Calculated properties

NaLuSeS [R3m] / DFT-r2SCAN / heat of formation: -2.01 eV per atom